{"compound": "vanadium pentoxide (V2O5)", "space_group": "C2/m, No. 12", "system": "atomically thin sheet, 2 layers", "method": "r²SCAN+D3(BJ)", "electron affinity χ [eV]": 6.82, "lab value": "V2O5 (Pmmn): electron affinity 6.46 eV"}
{"compound": "Ti3NbSi2", "space_group": "Fmm2", "method": "LDA", "remark": "doubtful: it includes the strain energy of another functional's geometry", "formation enthalpy [eV atom⁻¹]": -0.71}
{"compound": "CaLaFe2O6", "space_group": "R32", "system": "neutral Fe vacancy, 40-atom cell", "method": "BEEF-vdW", "net spin magnetization integrated over the cell [μ_B]": 24.48, "largest single-site spin moment (m_max) [μ_B]": 3.094}
{"compound": "Nb2RuPd5", "space_group": "Pbam", "system": "neutral O interstitial, 32-atom cell", "method": "PBEsol", "mean density of states in a window of roughly ±0.4 eV centred on EF [states/eV per atom]": 0.501}
{"compound": "Ag2GeS3", "space_group": "Cc", "system": "Cd substituting for Ag (site 1 of 2), 1 in 12", "method": "PBEsol", "lattice constant a [Å]": 6.700, "lattice parameter b [Å]": 12.02, "unit cell dimension c [Å]": 6.824, "mean dopant-site bond length (CN = 4) [Å]": 2.531, "per-atom volume change ΔV/V0 [%]": 1.424}
{"compound": "zinc aluminum selenide (ZnAl2Se4)", "space_group": "I-42m, No. 121", "system": "(1 0 1) surface plane, 14.6 Å film", "method": "BLYP", "theoretical VBM–CBM gap [eV]": 2.11, "lab value": "bulk ZnAl2Se4 (I-4): band gap 3.5 eV (single crystal, 298 K)"}
{"compound": "ordered Hf0.75Zr0.25S2", "space_group": "R-3m, No. 166", "system": "atomically thin sheet, 2 layers", "method": "r²SCAN+D3(BJ)", "electron affinity χ [eV]": 5.25}
{"compound": "Ag4TeS5", "space_group": "I4/m", "method": "WC", "theoretical VBM–CBM gap [eV]": 0.00}